{"formula": "AgAl", "sg": "R3̄m, no. 166", "case": "-1% [11̄00] uniaxial strain", "xc": "MACE-MPA-0 (machine-learned potential)", "energy relative to the unstrained structure [meV atom⁻¹]": 0.295, "σ (uniaxial, tension positive) [GPa]": -0.564}
{"formula": "Pb3SnSTe3", "sg": "P4/mmm", "case": "+0.5% biaxial strain in the (001) plane", "xc": "PBEsol", "energy relative to the unstrained structure [meV atom⁻¹]": 0.628, "average of the two in-plane principal stresses (tension taken as positive) [GPa]": 0.667}
{"formula": "Ti₄GaAl₃", "sg": "Pmmm, no. 47", "case": "(010) biaxial strain, ε = +1.5%", "xc": "LDA", "remark": "doubtful: it includes the strain energy of another functional's geometry", "energy relative to the unstrained structure [meV atom⁻¹]": 18.68}
{"formula": "Mg3Zn3Al4N8", "sg": "C2", "case": "+3% uniaxial strain along [010], other dimensions held", "xc": "PBEsol", "energy relative to the unstrained structure [meV atom⁻¹]": 8.563, "σ (uniaxial, tension positive) [GPa]": 8.062}
{"formula": "MnFeCo₂Ni₄", "sg": "Pmm2, no. 25", "case": "(001) biaxial strain, ε = +0.75%", "xc": "MEAM (force field)", "energy relative to the unstrained structure [meV atom⁻¹]": 0.967, "average of the two in-plane principal stresses (tension taken as positive) [GPa]": 1.812}
{"formula": "Cd₃ZnTe₂Se₂", "sg": "Cmm2, no. 35", "case": "(010) biaxial strain, ε = +1%", "xc": "PET-OMat-S (machine-learned potential)", "energy relative to the unstrained structure [meV atom⁻¹]": 1.396, "average of the two in-plane principal stresses (tension taken as positive) [GPa]": 0.708}
{"formula": "ScBa₂BiO₆", "sg": "P4/mmm, no. 123", "case": "(001) biaxial strain, ε = +4.5%", "xc": "PBEsol", "energy relative to the unstrained structure [meV atom⁻¹]": 47.21, "average of the two in-plane principal stresses (tension taken as positive) [GPa]": 10.48}
{"formula": "α-PbO", "sg": "P4/nmm, no. 129", "case": "(001) biaxial strain, ε = -1.5%", "xc": "PBE+D3(BJ)", "energy relative to the unstrained structure [meV atom⁻¹]": 3.258, "average of the two in-plane principal stresses (tension taken as positive) [GPa]": -1.719}